First-principles data

When In$_{2}$PdClBr$_{3}$ in #38 is calculated with GW (G0W0@r2SCAN), the theoretical band-gap energy is 1.87 eV.
When BAl$_{2}$N$_{3}$ in #9 (+2% biaxial strain in the (100) plane, other dimensions held) is calculated with PBE0-1/3, the theoretical band-gap energy is 5.53 eV.